First-principles data

A 2D sheet of ZrS₂ (zirconium sulfide) was studied in HSE06@PBE, where its calculated band-gap energy equals 2.20 eV.

Within DFT (PBEsol), a (112̄0)-oriented AlBN₂ surface (No. 156) (thickness t = 10.0 Å) is found to have a calculated band-gap energy of 2.60 eV.